DFT results

Task: estimate the PET-OMAD-S+D3(BJ) (machine-learned potential) result for BaCaSeTe (P2/m) (Pm ordering, 67% unlike pairs).
Answer: average volume per atom 31.8 Å³ per atom

Task: estimate the SevenNet-l3i5 (machine-learned potential) result for Sc3FeGa3Ge2 (P-62m) (+2% biaxial strain in the (10-10) plane).
Answer: average volume per atom 17.4 Å³ per atom

Task: estimate the HISS result for Nb3Mo3SiGe (R3).
Answer: calculated band gap 0.00 eV

Q: What does r²SCAN give for Mg2HgZnS4 (I-42m) (+2.25% shear strain between [100] and [001])?
A: The calculated band gap is 2.15 eV.

Q: What does SevenNet-0 (machine-learned potential) give for Cu3Mg (Pm-3m)?
A: The lowest zone-centre optic mode frequency (negative when imaginary) is 151.5 cm⁻¹.

Q: What does HSE06 give for Rb2PbTe2 (rubidium lead telluride) (Ibam) (biaxially strained by +1.5% in the (001) plane) (remark: doubtful)?
A: The CBM effective mass is 0.95 m₀.

Task: estimate the AM05 result for Ca2TeF2 (P-3m1) (-0.5% biaxial strain in the (11-20) plane).
Answer: CBM effective mass 0.55 m₀

Task: estimate the MACE-MPA-0 (machine-learned potential) result for Ca4Ti3O10 (I4/mmm).
Answer: average volume per atom 12.2 Å³ per atom